DFT results

Q: What does rev-vdW-DF2+SOC give for the Pt-Ni compound Pt2Ni3 [I4/mmm, #139]?
A: The electronic density of states near the Fermi level (within about 0.2 eV) is 1.614 states/eV per atom, the largest single-site spin moment (m_max) is 0.611 μ_B and the largest magnitude of the atomic orbital moment μL is 0.051 μ_B.

Task: estimate the GGA-PBEsol result for Sr2CuGe [R3m] (remark: doubtful).
Answer: electronic density of states near the Fermi level (within about 0.2 eV) 0.820 states/eV per atom and ⟨vF⟩ 2.575 10⁵ m/s

Q: What does BEEF-vdW give for the Ni-Ag-In compound Ni2AgIn4 [R-3m, #166]?
A: The electronic density of states near the Fermi level (within about 0.2 eV) is 0.500 states/eV per atom.

Task: estimate the r²SCAN-L result for the Nb-Al compound Nb3Al2 [P4/mbm, #127] (pressurized to 10 GPa).
Answer: electronic density of states near the Fermi level (within about 0.2 eV) 0.383 states/eV per atom

Task: estimate the HSE06 hybrid DFT result for SrMgGe4 [P6/mmm] (remark: doubtful).
Answer: electronic density of states near the Fermi level (within about 0.2 eV) 0.307 states/eV per atom

Q: What does SG4 give for the Hf-Au-Ag compound HfAuAg4 [F-43m, #216]?
A: The electronic density of states near the Fermi level (within about 0.2 eV) is 0.564 states/eV per atom.

Q: What does WC give for the Pd-Pt compound PdPt4 [C2/m, #12]?
A: The electronic density of states near the Fermi level (within about 0.2 eV) is 1.867 states/eV per atom.

Task: estimate the rev-vdW-DF2 result for Ru3Ni3Ge2Si2 [Cm, #8].
Answer: electronic density of states near the Fermi level (within about 0.2 eV) 0.706 states/eV per atom

Task: estimate the GGA-PBEsol result for SnGe5C2 [Pmm2].
Answer: electronic density of states near the Fermi level (within about 0.2 eV) 0.054 states/eV per atom

Q: What does AM05 give for the nickel indium aluminum oxide NiIn2AlO6 [R3, #146]?
A: The electronic density of states near the Fermi level (within about 0.2 eV) is 0.389 states/eV per atom, the spin polarization around the Fermi energy is 99.96 % and the largest single-site spin moment (m_max) is 0.737 μ_B.

Q: What does WC give for the Ni-In-Sn compound Ni3InSn2 [P6/mmm, #191]?
A: The electronic density of states near the Fermi level (within about 0.2 eV) is 0.359 states/eV per atom.

Q: What does optB86b-vdW give for the Ag-Cu-Bi compound Ag2CuBi3 [P3m1, #156]?
A: The electronic density of states near the Fermi level (within about 0.2 eV) is 0.352 states/eV per atom.

Q: What does HISS give for Ca6Al2O [Fm-3m] (on the lattice of Ca6In2O)?
A: The electronic density of states near the Fermi level (within about 0.2 eV) is 0.861 states/eV per atom.

Q: What does GGA-PBEsol give for neptunium diselenide (NpSe2) [P4/nmm, #129]?
A: The electronic density of states near the Fermi level (within about 0.2 eV) is 2.167 states/eV per atom, the spin polarization around the Fermi energy is 90.65 % and the largest single-site spin moment (m_max) is 3.747 μ_B.

Task: estimate the OFR2 result for the Mo-Pd compound MoPd7 [I4/mmm, #139].
Answer: electronic density of states near the Fermi level (within about 0.2 eV) 0.923 states/eV per atom

Q: What does rMS-RPBEl give for Cu2Se3 [R-3m]?
A: The electronic density of states near the Fermi level (within about 0.2 eV) is 0.546 states/eV per atom.

Q: What does r2SCAN meta-GGA give for Sr4N4ClF [C2]?
A: The electronic density of states near the Fermi level (within about 0.2 eV) is 0.363 states/eV per atom.

Task: estimate the r²SCAN+SOC result for yttrium platinum borocarbide (YPt2B2C) [I4/mmm, #139] (ε_[001] = -2%, uniaxial).
Answer: electronic density of states near the Fermi level (within about 0.2 eV) 0.325 states/eV per atom, elastic strain energy 5.023 meV per atom and σ (uniaxial, tension positive) -6.203 GPa

Task: estimate the r²SCAN+rVV10 result for the titanium vanadium carbide TiV3C3 [R3m, #160].
Answer: electronic density of states near the Fermi level (within about 0.2 eV) 0.687 states/eV per atom

Task: estimate the GGA-PBEsol result for the hafnium palladium arsenide Hf2PdAs4 [P-4m2, #115].
Answer: electronic density of states near the Fermi level (within about 0.2 eV) 0.333 states/eV per atom

Q: What does MVS give for NaGeO [I4/mmm]?
A: The electronic density of states near the Fermi level (within about 0.2 eV) is 0.209 states/eV per atom.

Q: What does DFT-LDA give for the barium iridium oxide Ba2IrO4 [I4/mmm, #139] (-1% (001) biaxial strain)?
A: The electronic density of states near the Fermi level (within about 0.2 eV) is 0.477 states/eV per atom, the elastic strain energy is 3.388 meV per atom and the ⟨σ∥⟩ (tension positive) is -3.702 GPa.

Q: What does DFT-LDA give for VW2 [I4/mmm] (on the lattice of VMn2)?
A: The electronic density of states near the Fermi level (within about 0.2 eV) is 0.416 states/eV per atom and the ⟨vF⟩ is 9.676 10⁵ m/s.

Q: What does HSE06 hybrid DFT give for the Nb-W-Mo compound NbW4Mo5 [P4/mmm, #123] (remark: doubtful: the k-mesh, or the interpolation on it, may be too coarse)?
A: The electronic density of states near the Fermi level (within about 0.2 eV) is 0.450 states/eV per atom.

Task: estimate the r2SCAN meta-GGA result for the Pd-In compound Pd2In3 [P-3m1, #164] (+1.2% (0001) biaxial strain).
Answer: electronic density of states near the Fermi level (within about 0.2 eV) 0.281 states/eV per atom and ⟨σ∥⟩ (tension positive) 2.118 GPa

Q: What does MS-PBEl give for the Ta-Ni compound Ta7Ni [I4/mmm, #139] (pressurized to 3 GPa)?
A: The electronic density of states near the Fermi level (within about 0.2 eV) is 0.713 states/eV per atom.

Task: estimate the AM05 result for WNi2Zn3 [P4/mmm].
Answer: electronic density of states near the Fermi level (within about 0.2 eV) 0.434 states/eV per atom

Q: What does GGA-PBEsol give for V3B4 [Immm] (-1.5% uniaxial strain along [001])?
A: The electronic density of states near the Fermi level (within about 0.2 eV) is 0.401 states/eV per atom, the elastic strain energy is 3.792 meV per atom and the σ (uniaxial, tension positive) is -9.896 GPa.

Q: What does HSE06 hybrid DFT give for the zirconium oxide Zr3O [P6322, #182] (+1% (0001) biaxial strain)?
A: The electronic density of states near the Fermi level (within about 0.2 eV) is 0.430 states/eV per atom.

Task: estimate the HISS result for the Ir-Ni-Cu compound IrNi3Cu4 [Cmm2, #35].
Answer: electronic density of states near the Fermi level (within about 0.2 eV) 0.246 states/eV per atom, spin polarization around the Fermi energy 1.66 % and largest single-site spin moment (m_max) 0.974 μ_B

Task: estimate the HSE06 hybrid DFT result for the Li-Cu compound Li7Cu [Pmmm, #47] (remark: doubtful: the k-mesh, or the interpolation on it, may be too coarse).
Answer: electronic density of states near the Fermi level (within about 0.2 eV) 0.344 states/eV per atom

Q: What does SOGGA11 give for Sc3ZrPd2 [P4/mmm]?
A: The electronic density of states near the Fermi level (within about 0.2 eV) is 0.985 states/eV per atom.